Simulation summary

Formula; Space group; System; Functional; Result
Ba-Pt-Al compound Ba2PtAl; R3m, No. 160; -; DFT (r2SCAN); atomic volume 38.7 Å³ per atom
Al4 Ga1 In1 P2 Sb4; Cm, No. 8; -; r²SCAN+D3(BJ)-ATM+SOC; enthalpy of formation -0.32 eV per atom
Sr3Au2Ga4; C2/m; (001) surface, 16.9 Å film; hybrid DFT (HSE06); calculated E_g 0.00 eV
palladium monoselenide; P42/m, No. 84; Hf substituting for Pd (Hf_Pd) (site 1 of 3), 1/16 substitution; GAM; DOS near E_F (about ±0.4 eV) 0.281 states/eV per atom
As1 Hf1 P1 Zr1(11-20) surface; P-6m2, No. 187; thickness t = 7.4 Å; hybrid DFT (HSE06); calculated E_g 0.00 eV
Al8 C3 N4; R-3m, No. 166; B substituting for C (B_C) (6-fold site), 1/9 substitution; DFT (r2SCAN); ΔE_sub -0.38 eV
Ti4C2PSe; P-6m2; (11-20) surface, 6.4 Å film; DFT (r2SCAN); DOS near E_F (about ±0.2 eV) 0.506 states/eV per atom
MgCdZn2Se4 (magnesium cadmium zinc selenide); Cm, No. 8; (010)-oriented surface, thickness t = 10.3 Å; hybrid DFT (HSE06); ionization energy 6.39 eV